Calculated properties

[r2SCAN] NbGa₂ (#141): formation enthalpy = -0.34 eV per atom
[r²SCAN+rVV10] GeI₂ (#166): formation enthalpy = -0.31 eV per atom; vs experiment: GeI2 (P-3m1): formation enthalpy -92 kJ/mol (298 K)
[r²SCAN+rVV10] YCu₂ (#74): formation enthalpy = -0.24 eV per atom
[r2SCAN] Nb4VSi3 (P-31m): formation enthalpy = -0.66 eV per atom
[r2SCAN] LaPt₂B₂C (#139): formation enthalpy = -0.72 eV per atom
[r2SCAN] BaNi₄In (#216): formation enthalpy = 0.12 eV per atom
[r2SCAN] Lu₃ThP₄ (#221): formation enthalpy = -1.75 eV per atom
[PBE] Ba₂IrAu (#225): formation enthalpy = -0.28 eV per atom
[r2SCAN] BaThSc₂Si₂ (#129): formation enthalpy = -0.56 eV per atom
[r2SCAN] NdNiSi (I41md): formation enthalpy = -0.76 eV per atom
[r2SCAN] Na₂SiTeO₆ (#2): formation enthalpy = -1.95 eV per atom
[r²SCAN+rVV10] BeInGaTe₄ (#82): formation enthalpy = -0.41 eV per atom
[r²SCAN+rVV10] ZrAu₂ (#139): formation enthalpy = -0.64 eV per atom
[vdW-DF3-opt2] Ca₂ZnBr₆ (#162): formation enthalpy = -1.65 eV per atom
[PBEsol] LaSmThAl₆ (#183): formation enthalpy = -0.45 eV per atom
[r²SCAN+rVV10] AgAuO₂ (#12): formation enthalpy = -0.20 eV per atom